Task: estimate the r2SCAN+rVV10 result for a substitutional zinc impurity at the cobalt site in Rb₂AgCoCl₆ [Fm3̄m, no. 225] (1 in 4).
Answer: total spin magnetic moment of the cell 5 μ_B and maximum spin magnetic moment on a single atom 2.031 μ_B